Calculated properties

We ran PBEsol on PdPt$_{2}$Au$_{2}$Ag in Amm2 and found that its average distance from Pd to its 12 nearest neighbors is 2.816 Å.
When Pt$_{4}$NiPdSi$_{3}$ in Pm is calculated with PBE, the average distance from Pd to its 12 nearest neighbors is 2.760 Å and the average distance from Ni to its 12 nearest neighbors is 2.652 Å.